DFT results

Cs5RbBr6 (P2/m) (-0.8% [100] uniaxial strain) was studied in DFT-PBE, where its unit-cell parameter a equals 9.675 Å, its unit-cell edge length b equals 4.364 Å, its lattice parameter c equals 12.38 Å, its calculated density equals 4.116 g cm⁻³, its mean NN distance equals 3.735 Å and its shortest bond length from Br to its first coordination sphere equals 3.697 Å.
Within DFT (LDA), Ga4Al3Sb7 (R3m) is found to have a harmonic average of the effective mass of holes over crystal directions of 0.083 m0.
ordered LiCl0.75Br0.25 (C2/m) was studied in r2SCAN+rVV10 (remark: doubtful: it includes the strain energy of another functional's geometry), where its formation energy equals -2.1 eV per atom.
Hf3GeO8 (Cmmm) (at 3 GPa) was studied in DFT-r2SCAN (remark: doubtful), where its harmonic average of the effective mass of holes over crystal directions equals 0.861 m0.
Within WC, ordered PbHf0.5Ti0.5O3 (Pmm2) (remark: doubtful) is found to have an electron effective mass m* of 1.03 m0.
Within DFT (LDA), LiAuI4 (P21/c) (+1% biaxial strain in the (001) plane) is found to have an electron effective mass m* of 0.53 m0.
TiTa2C3 (Cmcm) was studied in DFT-PBEsol, where its computed bandgap equals 0.0 eV.
Nb3W3Co6Cu (Cm) was studied in DFT-PBEsol, where its N(E) within ~0.4 eV of EF equals 1.146 states/eV per atom, its electron spin polarization in an energy window around EF equals -0.24 % and its maximum site-projected spin moment equals 0.066 Bohr magnetons.
TaTiRe2 (P2/m) was studied in DFT-PBE, where its ⟨d⟩ from the Ti site to its 8 NNs equals 2.733 Å.
Within PBE+D3(BJ), Au2WS4 (P-42m) (uniaxial ε_[110] = +3%, ε⊥ = 0) (remark: without LO-TO splitting) is found to have a top zone-centre optical mode of 425 cm-1.
Within DFT-PBE, a sheet of ordered GeS0.5Se0.5 is found to have a computed bandgap of 1.1 eV.
Within DFT-PBE, ordered Mg0.5Zn0.5S0.5Se0.5 (P3m1) (+3% biaxial strain parallel to (0001), zero out-of-plane strain) is found to have a computed Eg^dir of 1.508 eV.